Simulation summary

When Ir6RuV (P4/mmm) is calculated with MACE-MPA-0 (machine-learned potential), the volume is 14.2 Å³ per atom.

When Cu2Ga2STe3 (C2) is calculated with N12, the volume is 24.6 Å³ per atom.

We ran PET-MAD-S 1.6 (machine-learned potential) on Nb2W3Zr (P4/mmm) and found that its volume is 17.6 Å³ per atom.

We ran PET-OMat-S (machine-learned potential) on CrFe4Pd (F-43m) and found that its volume is 12.5 Å³ per atom.